Simulation summary

Task: estimate the r²SCAN result for Hf2 Ni2 Pd2 Sb4 Zr1 (space group Pm, monoclinic).
Answer: elastic stiffness constant C46 -2.7 GPa